| compound | case | functional | remark | turning-point distance for a collision energy of 1 eV [Å] | turning-point distance for a collision energy of 3 eV [Å] | turning-point distance for a collision energy of 10 eV [Å] | turning-point distance for a collision energy of 30 eV [Å] | turning-point distance for a collision energy of 100 eV [Å] | turning-point distance for a collision energy of 300 eV [Å] |
|---|---|---|---|---|---|---|---|---|---|
| two-atom system of uncharged F and Na in free space | lowest-energy state found, zero impact parameter, as a function of c.m. collision energy | scalar-relativistic Hartree-Fock | not checked against measurements | 1.413 | 1.346 | 1.203 | 0.989 | 0.676 | 0.4791 |